First-principles data

Al4SbAs3 (P-43m, no. 215)
functional: r2SCAN
volumetric mass density: 3.858 g/cm³
average nearest-neighbor distance: 2.499 Å
cell length a: 5.805 Å
⟨d⟩ from the Al site to its 4 NNs: 2.515 Å

ScGeGaTe4 (I-4m2, no. 119)
functional: PBEsol
volumetric mass density: 6.069 g/cm³
average nearest-neighbor distance: 2.858 Å
cell length a: 5.776 Å
c-axis lattice parameter: 11.45 Å
⟨d⟩ from the Ga site to its 6 NNs: 2.888 Å

NbSbF (R3m)
functional: PBE+D3(BJ)
volumetric mass density: 6.863 g/cm³
average nearest-neighbor distance: 2.485 Å
cell length a: 3.049 Å
c-axis lattice parameter: 21.07 Å
⟨d⟩ from the F site to its 3 NNs: 2.254 Å

Cu2ZrSb2 (P-3m1, no. 164)
functional: PBEsol
volumetric mass density: 7.670 g/cm³
average nearest-neighbor distance: 2.579 Å
cell length a: 4.295 Å
c-axis lattice parameter: 6.259 Å
⟨d⟩ from the Sb site to its 7 NNs: 2.796 Å

L10 NiPt (P4/mmm, no. 123)
functional: LDA
remark: doubtful
volumetric mass density: 16.85 g/cm³

BaSrHfSnO6 (F-43m, no. 216), under uniaxial strain of +0.75% in the [110] direction
functional: PBEsol
volumetric mass density: 7.386 g/cm³
average nearest-neighbor distance: 2.221 Å
shortest O–neighbor distance in the first coordination shell: 2.049 Å
longest O–neighbour distance in the first coordination sphere: 2.061 Å
avg. transverse strain εT: -0.191 %

PtSiCSn (P3m1)
functional: PBE
volumetric mass density: 8.805 g/cm³
average nearest-neighbor distance: 2.157 Å
cell length a: 3.315 Å
c-axis lattice parameter: 14.03 Å
average Pt-site bond length (first coordination sphere): 2.346 Å

LaPtSb (P-6m2, no. 187)
functional: PBEsol
volumetric mass density: 10.22 g/cm³
average nearest-neighbor distance: 2.863 Å
cell length a: 4.543 Å
c-axis lattice parameter: 4.141 Å
⟨d⟩ from the La site to its 12 NNs: 3.342 Å

Cs2AuInI6 (Pmn2_1, no. 31)
functional: PBE
volumetric mass density: 4.771 g/cm³
average nearest-neighbor distance: 3.060 Å
cell length a: 4.656 Å
unit cell dimension b: 11.61 Å
c-axis lattice parameter: 17.24 Å
average I-site bond length (first coordination sphere): 2.926 Å

Pb2HfTiO6 (Fm-3m, no. 225), (001) in-plane biaxial strain of +1%
functional: r2SCAN
volumetric mass density: 9.249 g/cm³
average nearest-neighbor distance: 2.154 Å
shortest Ti–neighbor distance in the first coordination shell: 1.946 Å
longest Ti–neighbour distance in the first coordination sphere: 1.987 Å
(001) out-of-plane strain: -0.664 %

Co5Ag6Au (P3m1, no. 156)
functional: PBE
volumetric mass density: 10.41 g/cm³
average nearest-neighbor distance: 2.640 Å
cell length a: 2.774 Å
c-axis lattice parameter: 27.25 Å
⟨d⟩ from the Au site to its 12 NNs: 2.893 Å

TaNbAl6 (C2/m, no. 12)
functional: LDA
volumetric mass density: 5.922 g/cm³
average nearest-neighbor distance: 2.683 Å
cell length a: 9.290 Å
unit cell dimension b: 3.796 Å
c-axis lattice parameter: 7.593 Å
β (conventional cell): 114.1 deg